{"formula": "pyrite N2Pt", "case": "substitutional Cl on the Pt site, substituted fraction x = 1/8", "xc": "r²SCAN", "substitution energy [eV]": 6.09}
{"formula": "Y2Rh3Ge", "sg": "#166", "case": "Y-site La (La(Y)), substituted fraction x = 1/8", "xc": "WC", "remark": "doubtful: it includes the strain energy of another functional's geometry", "substitution energy [eV]": 0.31}
{"formula": "(101)-oriented La4Sc surface", "sg": "#139", "case": "3.6 Å thick", "xc": "GGA-PBEsol", "computed bandgap energy [eV]": 0.00}
{"formula": "(010)-oriented gallium monoxide surface", "sg": "#71", "case": "7.9 Å thick", "xc": "SCAN+rVV10", "electron affinity [eV]": 3.20}
{"formula": "NiAs-type PtSn", "sg": "#194", "observed": "a = 4.111, c = 5.446 Å (niggliite), density 13.18 g/cm³ (niggliite, nickeline group)", "xc": "r²SCAN", "a-axis lattice constant [angstrom]": 4.137, "lattice constant c [angstrom]": 5.477, "ρ [g cm⁻³]": 12.84, "average nearest-neighbor distance [angstrom]": 2.746, "mean bond length at the Pt site for 8-fold coordination [angstrom]": 2.749}
{"formula": "Ga8TeSe3S4", "sg": "#6", "case": "neutral Te-on-Se antisite defect (Te(Se)) (site 2 of 3), 32-atom cell, chemical potentials of the pure elements", "xc": "PET-OMat-S (machine-learned potential)", "remark": "doubtful: it includes the strain energy of another functional's geometry", "defect formation energy [eV]": 0.73}
{"formula": "Cd10S2Te3Se5", "sg": "Pm", "xc": "GGA-PBEsol", "remark": "doubtful: the gap is so narrow that the bands may be inverted", "me* [m_0]": 0.05}
{"formula": "D022 TaPd3", "sg": "I4/mmm", "case": "Ag substituting for Ta, 1 in 9", "xc": "GGA-PBEsol", "DOS near EF (about ±0.4 eV) [states/eV per atom]": 0.466}
{"formula": "Mg6CoNiO8", "sg": "#123", "case": "neutral O monovacancy (V(O)) (next to 5 Mg and 1 Ni), 32-atom cell, chemical potentials of the pure elements", "xc": "r²SCAN", "defect formation energy [eV]": 6.49}
{"formula": "CdHgZn2Te4", "sg": "#8", "case": "Hg-site Al (Al(Hg)), substituted fraction x = 1/4", "xc": "r2SCAN+SOC", "remark": "doubtful: it includes the strain energy of another functional's geometry", "substitution energy [eV]": 0.38}
{"formula": "Ni3AuSb8", "sg": "#148", "xc": "PBEsol+DMFT", "maximum PM-phase persistent d-shell moment [μ_B]": 0.043, "maximum short-time (τ = 0) d-shell moment [μ_B]": 0.994, "quasiparticle mass enhancement factor m*/mb": 1.088}
{"formula": "Cu6BiO8", "sg": "#225", "case": "neutral Bi self-interstitial (Bi(i)), supercell of 30 atoms", "xc": "BLYP", "DOS near EF (about ±0.4 eV) [states/eV per atom]": 0.679}
{"formula": "Ag2CuPS4", "sg": "#82", "xc": "HLE16", "me* [m_0]": 0.42}
{"formula": "SrTa4O11", "sg": "#182", "case": "Ta-site Zr (Zr(Ta)) (site 2 of 2), substituted fraction x = 1/8", "xc": "r²SCAN", "substitution energy [eV]": 1.27}
{"formula": "(11-20)-oriented Tl2MnSnCl6 surface", "sg": "#148", "case": "11.1 Å thick", "xc": "HSE", "remark": "not the ground state", "surface energy γ [J/m²]": 0.07}
{"formula": "MoGeO4", "sg": "I41md", "xc": "HSE", "DOS near EF (about ±0.4 eV) [states/eV per atom]": 0.026, "spin polarization near EF [%]": 100, "maximum local spin moment [μ_B]": 1.280}
{"formula": "Mg2Cd3SSe4", "sg": "#8", "case": "neutral S self-interstitial (S(i)), 30-atom cell, chemical potentials of the pure elements", "xc": "GGA-PBEsol", "defect formation energy [eV]": 0.86}
{"formula": "Sn3S5Se", "sg": "#8", "xc": "HSE06+D3", "V/N [Å³ per atom]": 24.0}
{"formula": "CaScSb", "sg": "I4/mmm", "case": "(100) surface, 6.7 Å film", "xc": "r²SCAN", "DOS near EF (about ±0.2 eV) [states/eV per atom]": 0.963}
{"formula": "double perovskite calcium orthotellurate", "case": "O-site H (H(O)) (site 2 of 3), substituted fraction x = 1/24", "xc": "GGA-PBEsol", "substitution energy [eV]": 4.44}
{"formula": "Ti4RhAg", "sg": "P4/mmm", "case": "(110) surface, 4.2 Å film", "xc": "SevenNet-0 (machine-learned potential)", "surface energy γ [J/m²]": 1.52}
{"formula": "(010)-oriented Fe4Co3PtNi2 surface", "sg": "#38", "case": "7.2 Å thick", "xc": "HISS", "work function [eV]": 4.17}
{"formula": "Sc6Bi3TeS2", "sg": "#12", "xc": "r²SCAN", "ΔEf [eV/atom]": -1.29}
{"formula": "SnGe5", "sg": "#1", "xc": "r²SCAN", "a-axis lattice constant [angstrom]": 4.118, "b lattice parameter [angstrom]": 8.252, "lattice constant c [angstrom]": 9.210}